Simulation summary

RPA@r²SCAN gives BIn2NP2 (space group No. 8) a formation enthalpy of -0.13 eV per atom. HSE06 predicts that manganese triiodide (space group No. 193) (90° spiral magnetic order) has a magnetization M of 0.00 μB per atom. PBEsol gives Ge2Mn (space group No. 139) a longitudinal sound velocity v_l (polycrystalline) of 5.741 km/s, an aggregate shear-wave velocity V_S of 3.326 km/s and a Debye temperature from elastic constants of 462.4 K. PBEsol gives CdPb4S4Se (space group No. 160) (+1.5% [11-20] uniaxial strain) a hole eff. mass (directional harmonic avg.) of 0.192 mₑ, an energy difference ΔE with respect to the unstrained lattice of 0.978 meV/atom and a uniaxial stress (tension positive) of 0.869 GPa. SCAN gives Cu3PTe4 (space group No. 215) a density of states N(E) averaged over approximately E_F ± 0.2 eV of 0.362 states/eV per atom. vdW-DF2 gives LaSb2 (space group Cmmm) (on the lattice of LaBi2) a density of states N(E) averaged over approximately E_F ± 0.2 eV of 0.479 states/eV per atom. SOGGA11 gives CdSeSnTe (space group No. 38) a density of states N(E) averaged over approximately E_F ± 0.2 eV of 0.311 states/eV per atom and an average band velocity magnitude at E_F of 6.453 10⁵ m/s. HSE06 predicts that ZrCoSi (space group Pnma) (+1.5% biaxial strain in the (100) plane) has a density of states N(E) averaged over approximately E_F ± 0.4 eV of 0.472 states/eV per atom, an energy difference ΔE with respect to the unstrained lattice of 7.516 meV/atom and a ⟨σ_∥⟩ (tension positive) of 5.418 GPa.